Calculated properties

IrLaMgGe2 in I-4m2, No. 119, +3.6% axial strain along [001] at fixed cross-section / HSEsol / density of states within about 0.2 eV of the Fermi level: 0.318 states/eV per atom / energy relative to the unstrained cell: 15.00 meV/atom / uniaxial stress, positive in tension: 6.662 GPa
α′-Ag3In in Pm-3m / DFT-LDA / density of states within about 0.2 eV of the Fermi level: 0.300 states/eV per atom / mean Fermi velocity: 12.37 10⁵ m/s
Sn4CuAu2 in C2/m, No. 12, under 1.5 GPa / WC / density of states within about 0.2 eV of the Fermi level: 0.328 states/eV per atom
MnFe6 in C2/m, +3% uniaxial strain along [010] / r2SCAN meta-GGA (remark: not the ground state; doubtful: it relaxed to a cell whose proportions differ from the given one's by over 8%) / density of states within about 0.2 eV of the Fermi level: 0.826 states/eV per atom / spin polarisation near the Fermi level: -66.02 % / largest spin moment on one atom: 3.530 μB / energy relative to the unstrained cell: 6.201 meV/atom / uniaxial stress, positive in tension: 4.402 GPa
Cu3ZnAl2 in P4/mmm / DFT-LDA / density of states within about 0.2 eV of the Fermi level: 0.221 states/eV per atom
HgCdSe2 in P4/mmm, No. 123, same cell size and shape as CdHgS2 / r2SCAN meta-GGA / density of states within about 0.2 eV of the Fermi level: 0.270 states/eV per atom / mean Fermi velocity: 6.407 10⁵ m/s / shear modulus (Hill average): 36.15 GPa / Young's modulus (Hill average): 98.50 GPa / elastic constant C11: 166.8 GPa / elastic constant C12: 113.9 GPa
Sn2Hg2STe3 in Pmmm, No. 47, same cell size and shape as Pb2Sn2STe3 / TASK / density of states within about 0.2 eV of the Fermi level: 0.335 states/eV per atom
Al5RhTa in P4/mmm, No. 123, same cell size and shape as ZrRhAl5 / r2SCAN meta-GGA / density of states within about 0.2 eV of the Fermi level: 0.442 states/eV per atom / shear modulus (Hill average): 61.93 GPa / Young's modulus (Hill average): 157.3 GPa / elastic constant C11: 204.4 GPa / elastic constant C12: 54.37 GPa / elastic constant C13: 76.48 GPa
Pt7Fe2 in P-31m, No. 162, +0.5% uniaxial deformation along [0001] / DFT (PBEsol) / density of states within about 0.2 eV of the Fermi level: 0.938 states/eV per atom / spin polarisation near the Fermi level: -23.39 % / largest spin moment on one atom: 3.092 μB / magnetocrystalline anisotropy (positive for an easy axis): -0.490 meV/atom / magnetocrystalline anisotropy per volume (positive for an easy axis): -5.433 MJ/m³ / orbital moment of the most magnetic element: 0.079 μB
Te in Pm-3m, No. 221, under 6 GPa / PBEsol+D3(BJ) / density of states within about 0.2 eV of the Fermi level: 0.471 states/eV per atom / mean Fermi velocity: 17.52 10⁵ m/s
ErPdAs in F-43m / r2SCAN meta-GGA / density of states within about 0.2 eV of the Fermi level: 2.320 states/eV per atom / mean Fermi velocity: 0.325 10⁵ m/s / spin polarisation near the Fermi level: -97.34 % / largest spin moment on one atom: 2.871 μB
La3Zn2Cd4 in C2/m / vdW-DF3-opt1 / density of states within about 0.2 eV of the Fermi level: 0.757 states/eV per atom
Pb3Se4 in C2/m, No. 12, same cell size and shape as Sn3Se4 / r2SCAN+D3(BJ) / density of states within about 0.2 eV of the Fermi level: 0.439 states/eV per atom
TiNi5As in P4/mmm / optPBE-vdW / density of states within about 0.2 eV of the Fermi level: 0.464 states/eV per atom
B2 MoW in Pm-3m, No. 221, under biaxial strain of +1% in the (001) plane / optB88-vdW / density of states within about 0.2 eV of the Fermi level: 0.521 states/eV per atom / mean Fermi velocity: 6.211 10⁵ m/s / energy relative to the unstrained cell: 5.155 meV/atom / mean in-plane stress, positive in tension: 5.247 GPa
Al3TaTi2 in Cmmm, No. 65 / rSCAN / density of states within about 0.2 eV of the Fermi level: 0.600 states/eV per atom
Hf6C in P-31m, No. 162 / SOGGA / density of states within about 0.2 eV of the Fermi level: 0.694 states/eV per atom
Ca2NiAu3Ga4 in P-4m2 / TASK / density of states within about 0.2 eV of the Fermi level: 0.387 states/eV per atom
LaPtSi2 in Cmcm / rev-vdW-DF2 / density of states within about 0.2 eV of the Fermi level: 0.450 states/eV per atom
AgAuSn in F-43m / vdW-DF-C09 / density of states within about 0.2 eV of the Fermi level: 0.371 states/eV per atom / mean Fermi velocity: 11.01 10⁵ m/s
SnTa4C2Se in P-6m2, No. 187 / MS2 / density of states within about 0.2 eV of the Fermi level: 0.375 states/eV per atom
SnAu6Pd in I4/mmm, No. 139 / vdW-DF-C09 / density of states within about 0.2 eV of the Fermi level: 0.262 states/eV per atom
Rh5Hf in Cmmm, No. 65 / DFT (PBEsol) / density of states within about 0.2 eV of the Fermi level: 1.145 states/eV per atom / shear modulus (Hill average): 133.9 GPa / Young's modulus (Hill average): 342.5 GPa / Poisson's ratio (Hill average): 0.279 / longitudinal speed of sound in a polycrystal: 5.724 km/s / transverse speed of sound in a polycrystal: 3.171 km/s
HgGa6Al in P4/mmm, at 10 GPa / DFT-LDA (remark: doubtful) / density of states within about 0.2 eV of the Fermi level: 0.301 states/eV per atom
Zn5Ag in Cmmm, No. 65, +2.4% biaxial strain parallel to (001), zero out-of-plane strain / N12 / density of states within about 0.2 eV of the Fermi level: 0.299 states/eV per atom
Mn2U in Imma, No. 74 / DFT-LDA / density of states within about 0.2 eV of the Fermi level: 1.525 states/eV per atom
Al5Ag4 in P-1, No. 2 / BEEF-vdW / density of states within about 0.2 eV of the Fermi level: 0.312 states/eV per atom
Ru3Ta in Pm-3m, No. 221, same cell size and shape as VRu3 / DFT (PBEsol) / density of states within about 0.2 eV of the Fermi level: 0.972 states/eV per atom / mean Fermi velocity: 5.452 10⁵ m/s / shear modulus (Hill average): 182.9 GPa / Young's modulus (Hill average): 479.1 GPa / elastic constant C11: 574.9 GPa / elastic constant C12: 342.8 GPa
SnAlCa6O2 in Fm-3m, No. 225 / r2SCAN meta-GGA (remark: doubtful) / density of states within about 0.2 eV of the Fermi level: 0.566 states/eV per atom
GaSe in Fm-3m, No. 225 / r2SCAN meta-GGA / density of states within about 0.2 eV of the Fermi level: 0.410 states/eV per atom / mean Fermi velocity: 9.725 10⁵ m/s / energy relative to the I4/mmm structure: 39.41 meV/atom
Sn2Au3Co3 in Pm, No. 6, same cell size and shape as Co3Cu3Sn2 / HSE06 hybrid DFT / density of states within about 0.2 eV of the Fermi level: 0.373 states/eV per atom
W4Nb2TaMo in C2/m, No. 12 / r2SCAN meta-GGA / density of states within about 0.2 eV of the Fermi level: 0.474 states/eV per atom